r2SCAN meta-GGA gives La2ZnAl [P4/mmm] a 3p-projected electron count per Al site in the occupied bands of 2.0 and an aluminum 3p band centre (filled states only, Fermi level at zero) of -1.37 eV.

r2SCAN meta-GGA predicts that La3MgAg4 [P4/mmm] has a 5d-projected electron count per La site in the occupied bands of 2.4, a lanthanum 5d band centre (filled states only, Fermi level at zero) of -1.68 eV, a 4f-projected electron count per La site in the occupied bands of 0.1, a lanthanum 4f band centre (filled states only, Fermi level at zero) of -1.52 eV, a 4d-projected electron count per Ag site in the occupied bands of 9.8 and a silver 4d band centre (filled states only, Fermi level at zero) of -5.09 eV.

r²SCAN+U+rVV10 gives NH4Fe(HCO2)Cl2 [C2/c] a 2p-projected electron count per C site in the occupied bands of 1.9, an occupied C 2p band center relative to the valence band maximum of -7.34 eV, a 2p-projected electron count per O site in the occupied bands of 4.8, an occupied O 2p band center relative to the valence band maximum of -4.86 eV, a 3p-projected electron count per Cl site in the occupied bands of 5.7 and an occupied Cl 3p band center relative to the valence band maximum of -2.63 eV.

r2SCAN meta-GGA gives Sc3GeC [Pm-3m] a 2p-projected electron count per C site in the occupied bands of 3.5 and a carbon 2p band centre (filled states only, Fermi level at zero) of -3.10 eV.

r2SCAN meta-GGA predicts that NaLiGa2Si4O12 [C2] has a 2p-projected electron count per O site in the occupied bands of 5.1 and an occupied O 2p band center relative to the valence band maximum of -2.53 eV.

r²SCAN+rVV10 predicts that Na3AuCl6 [P2_1/c] has a 5d-projected electron count per Au site in the occupied bands of 9.0, an occupied Au 5d band center relative to the valence band maximum of -3.72 eV, a 3p-projected electron count per Cl site in the occupied bands of 5.5 and an occupied Cl 3p band center relative to the valence band maximum of -1.45 eV.

r2SCAN meta-GGA predicts that MgCuAl2 [Cmcm] has a 3d-projected electron count per Cu site in the occupied bands of 9.7, a copper 3d band centre (filled states only, Fermi level at zero) of -4.13 eV, a 3p-projected electron count per Al site in the occupied bands of 2.7 and an aluminum 3p band centre (filled states only, Fermi level at zero) of -3.51 eV.

r²SCAN+rVV10 gives C20H24BrNO3 [P1] a 2p-projected electron count per C site in the occupied bands of 2.8, an occupied C 2p band center relative to the valence band maximum of -4.55 eV, a 1s-projected electron count per H site in the occupied bands of 0.7, an occupied H 1s band center relative to the valence band maximum of -4.74 eV, a 2p-projected electron count per O site in the occupied bands of 4.5 and an occupied O 2p band center relative to the valence band maximum of -3.73 eV.

r²SCAN+rVV10 gives Ba3Sb2O [Cmcm] a 2p-projected electron count per O site in the occupied bands of 5.3 and an occupied O 2p band center relative to the valence band maximum of -3.26 eV.

r2SCAN meta-GGA predicts that EuHf(SO4)3 [R3c] has a 5d-projected electron count per Eu site in the occupied bands of 0.7, an occupied Eu 5d band center relative to the valence band maximum of -8.53 eV, a 4f-projected electron count per Eu site in the occupied bands of 7.0, an occupied Eu 4f band center relative to the valence band maximum of -0.06 eV, a 5d-projected electron count per Hf site in the occupied bands of 1.3 and an occupied Hf 5d band center relative to the valence band maximum of -8.10 eV.

r2SCAN meta-GGA gives FePd5S [P4/mmm] a 3d-projected electron count per Fe site in the occupied bands of 6.3, an iron 3d band centre (filled states only, Fermi level at zero) of -4.26 eV, a 4d-projected electron count per Pd site in the occupied bands of 9.3, a palladium 4d band centre (filled states only, Fermi level at zero) of -3.17 eV, a 3p-projected electron count per S site in the occupied bands of 4.4 and a sulfur 3p band centre (filled states only, Fermi level at zero) of -6.04 eV.

r²SCAN+U gives RbMn(NO2)3 [R3] a 2p-projected electron count per O site in the occupied bands of 4.5 and an occupied O 2p band center relative to the valence band maximum of -4.35 eV.

r2SCAN meta-GGA predicts that Ni3Si2 [Pnma] has a 3d-projected electron count per Ni site in the occupied bands of 8.9, a nickel 3d band centre (filled states only, Fermi level at zero) of -2.61 eV, a 3p-projected electron count per Si site in the occupied bands of 3.0 and a silicon 3p band centre (filled states only, Fermi level at zero) of -4.59 eV.

r2SCAN meta-GGA gives CaCuZnGa2 [I-4m2] a 3d-projected electron count per Cu site in the occupied bands of 9.7, a copper 3d band centre (filled states only, Fermi level at zero) of -3.14 eV, a 3d-projected electron count per Zn site in the occupied bands of 9.9, a zinc 3d band centre (filled states only, Fermi level at zero) of -7.54 eV, a 4s-projected electron count per Ga site in the occupied bands of 1.4 and a gallium 4s band centre (filled states only, Fermi level at zero) of -6.53 eV.

r2SCAN meta-GGA predicts that Sr2Au5Al [I4mm] has a 5d-projected electron count per Au site in the occupied bands of 9.8, a gold 5d band centre (filled states only, Fermi level at zero) of -4.75 eV, a 3p-projected electron count per Al site in the occupied bands of 2.6 and an aluminum 3p band centre (filled states only, Fermi level at zero) of -3.39 eV.

r2SCAN meta-GGA predicts that Sr3Al2Si2 [Immm] has a 3p-projected electron count per Al site in the occupied bands of 2.6, an aluminum 3p band centre (filled states only, Fermi level at zero) of -2.62 eV, a 3p-projected electron count per Si site in the occupied bands of 3.8 and a silicon 3p band centre (filled states only, Fermi level at zero) of -2.07 eV.